DFT results

monoclinic hafnium oxide in P2$_{1}$/c, complex of a Nb-on-Hf substitution and a S-on-O substitution, charge 0, spin 1/2, on the O site with 3 Hf at a mean 2.08 Å, about C1 symmetry, nucleus: Hf with 7 O at 2.04 to 2.25 Å, 3.35 Å from the atom with the most spin
functional: HSE06
remark: hardly checked against measurements for such a metal; the isotropic part lacks core polarization
principal component of A(¹⁷⁷Hf) with the smallest absolute value: 14.8 MHz
¹⁷⁷Hf HFC principal value A$_{ii}$ (second largest in magnitude): 15.7 MHz
¹⁷⁷Hf principal hyperfine coupling constant (largest in magnitude): 16.1 MHz